First-principles data

When hexagonal AuCdY (P-62m) is calculated with r²SCAN, the shear modulus is 25 GPa and the Young's modulus is 70 GPa.
When ScIr4InAs (P4/mmm) is calculated with r²SCAN, the shear modulus is 57 GPa and the Young's modulus is 157 GPa.